First-principles data

compound & symmetry & system & theory & remark & result \\
\hline
Nb5W3C8 & I4/mmm & - & DFT-PBEsol & - & DOS near E_F (about ±0.4 eV) 0.402 states/eV per atom \\
WSiC2 & P3m1 & - & AM05 & - & DOS near E_F (about ±0.4 eV) 0.350 states/eV per atom \\
Li8Cd4SnPd3 & Pm-3m & - & DFT-PBEsol & - & DOS near E_F (about ±0.4 eV) 0.264 states/eV per atom; Li2CdPd–Li2CdSn mixing energy (Fm-3m endmembers as reference) 11.04 meV per atom \\
fcc iridium & Fm-3m & neutral H interstitial, 36-atom supercell & DFT (LDA) & - & DOS near E_F (about ±0.4 eV) 0.952 states/eV per atom \\
B20 nickel monosilicide & - & Al dopant on a Ni site, Al doping level: 25% & DFT (r2SCAN) & - & DOS near E_F (about ±0.4 eV) 0.370 states/eV per atom \\
AgAl5 & C2/m & Pd dopant on an Ag site, sublattice concentration 1/6 & DFT (r2SCAN) & - & DOS near E_F (about ±0.4 eV) 0.319 states/eV per atom \\
HfSnS4 & - & Cl dopant on a S site (next to 2 Hf and 1 Sn) in a sheet, Cl doping level: 12.5% & DFT-PBEsol & - & DOS near E_F (about ±0.4 eV) 0.159 states/eV per atom \\
cubic Laves phase dysprosium dialuminide & - & - & DFT-PBE & doubtful & DOS near E_F (about ±0.4 eV) 1.608 states/eV per atom; spin polarization ratio near the Fermi energy -67.25 % \\